## interstitial C at the metastable form of the Σ5 (310)[001] symmetric tilt grain boundary in θ-CuAl2, one solute atom per 0.91 nm²
r²SCAN results
remark: not checked against measurements; a lower structure may exist
segregation energy from an interstitial site in bulk CuAl2 (negative if bound) (most stable site): -0.68 eV